DFT results

crystal  case  method  Δz of MoBr₂ at 21.74 fs [Å]  Δz of MoBr₂ at 43.38 fs [Å]  Δz of MoBr₂ at 67.98 fs [Å]  Δz of MoBr₂ at 95.99 fs [Å]  Δz of MoBr₂ at 130.53 fs [Å]  Δz of MoBr₂ at 178.53 fs [Å]
clean Mo(110) surface after addition of 7.2 Br/nm²  recoil ejection of MoBr2 from the surface, outward-normal kick to the whole MoBr₂ group incl. shared ligands, 10 Mo-Mo and 4 Br-Mo bonds to the surface, Mo 2.08 Å below the highest atom, 0.84 nm² cell, 0 K, single trajectory at 9.642 eV recoil  r2SCAN molecular dynamics  0.570  1.07  1.57  2.04  2.52  3.02